Computed values

Compound, Symmetry, Case, Method, Remark, Result, experiment
rhombohedral Pt2Au3, "R-3m, #166", (0001) in-plane biaxial strain of -2%, OFR2, -, mean atomic volume 16.0 Å^3/atom, -
orthorhombic PtTe5, "Cmmm, #65", -, r2SCAN+rVV10, without LO-TO splitting, highest-frequency Γ mode without LO–TO splitting 164 cm-1, -
tetragonal ZrSnO4, "I-4m2, #119", (001) in-plane biaxial strain of +1.6%, r2SCAN meta-GGA, -, out-of-plane strain ε⊥ for the (001) orientation -1.825 %, -
tetragonal RuPb2, "I4/mcm, #140", -, r2SCAN-L, -, "near-Fermi-level density of states (DOS, window half-width ≈ 0.4 eV) 0.916 states/eV per atom", -
rhombohedral Na2SrPbCl6, "R3, #146", -, GGA-PBEsol, -, electron effective mass m* 1.27 m_e, -
CaF2-type CoSi2, -, -, GGA-PBEsol, -, "near-Fermi-level density of states (DOS, window half-width ≈ 0.2 eV) 0.343 states/eV per atom; mean Fermi speed 7.513 10⁵ m/s; intraband plasma frequency ωp (isotropic average) 6.445 eV; directionally averaged resistivity–mean free path product 9.284 10⁻¹⁶ Ω m²", plasma energy = 5.8 eV (optical)
cubic Ca3AlO, "Pm-3m, #221", -, AM05, -, lowest Γ-point phonon frequency excluding acoustic modes (imaginary reported as negative) 147.1 cm-1, -
tetragonal LaGa2Sb, "P4/mmm, #123", -, GGA-PBEsol, -, "near-Fermi-level density of states (DOS, window half-width ≈ 0.2 eV) 0.405 states/eV per atom; polycrystalline shear modulus in the Voigt-Reuss-Hill approximation 40.60 GPa; E_Hill 100.8 GPa; stiffness matrix element C11 112.7 GPa; stiffness matrix element C12 53.68 GPa; stiffness matrix element C13 38.77 GPa", -
tetragonal La6CuAuGa4, "I4/mmm, #139", -, rVV10, doubtful: it includes the strain energy of another functional's geometry, formation energy from the elements -0.52 eV/atom, -
tetragonal MgCd4O5, "I4/m, #87", (100) in-plane biaxial strain of +2%, HSE06 hybrid DFT, without LO-TO splitting, highest-frequency Γ mode without LO–TO splitting 459 cm-1, -
LaRhPoO6, P312, -, HSE06 hybrid DFT, -, lowest Γ-point phonon frequency excluding acoustic modes (imaginary reported as negative) 118.0 cm-1, -
trigonal LaYGa2In2, "P-3m1, #164", -, GGA-PBEsol, -, stiffness matrix element C33 50.55 GPa; stiffness matrix element C44 60.36 GPa; intraband plasma frequency ωp (isotropic average) 4.141 eV; intraband plasma frequency ωp (E ∥ ab) 3.813 eV; free-carrier plasma energy in the c direction 4.731 eV; directionally averaged resistivity–mean free path product 16.98 10⁻¹⁶ Ω m², -
trigonal In3N2P, "P3m1, #156", "+3% strain along [11-20], no Poisson relaxation", r2SCAN meta-GGA, -, lowest Γ-point phonon frequency excluding acoustic modes (imaginary reported as negative) 38.30 cm-1, -
Mg2TeH2, I4/mmm, -, GGA-PBEsol, -, mean atomic volume 14.4 Å^3/atom, -
triclinic GePb2Si2C4Sn, "P1, #1", under uniaxial strain of +0.5% in the [001] direction, r2SCAN meta-GGA, -, theoretical lowest direct band-gap energy E_dir 0.669 eV, -
Al5PSb4, I-4, -, HSE06 hybrid DFT, -, theoretical band gap 1.79 eV, -